DFT results

a single Mn adatom on Cu(111) under 3% of biaxial tension by r²SCAN+rVV10 -> d_min(adatom–Cu) at the saddle point of the lowest-energy hopping path 2.41 Å, perpendicular height at the transition state for the most favourable hop, referenced to the clean surface's highest atom 1.92 Å, Bader partial charge at the lowest-barrier hop's transition state 0.55 e, Hirshfeld spin moment (absolute value) of the diffusing adatom at the top of the lowest hopping barrier 4.87 μB